With DFT-r2SCAN, we obtain for Nb6PdSn (space group Cmmm) a L* of 82, a color coordinate a* of 0.00, a CIE 1976 b* coordinate of 4 and a colour coordinate C* (CIELAB) of 4.

Calculations on YIrIn (space group P-62m) with DFT-r2SCAN yield a reflectance (λ = 450 nm) of 52 %, a reflectance (λ = 550 nm) of 45 %, a reflectance (λ = 633 nm) of 48 % and a reflectance (λ = 650 nm) of 51 %.

Calculations on Sc3WB7 (space group Cmcm) with DFT-r2SCAN yield a ρλ along the worst axis of 75.8 ×10⁻¹⁶ Ω m².

With DFT-r2SCAN, we obtain for CrNiPd2 (space group P4/mmm) (remark: metallic, and in good metals electrons carry most of the heat) a K/μ of 2.30, a compressional wave velocity of 5.14 km/s, a transverse wave speed c_T of 2.69 km/s, an average elastic wave velocity v_m of 3.01 km/s, a Debye temperature θ_D of 375 K and a glass limit of κ_lat of 1.0 W/(m·K).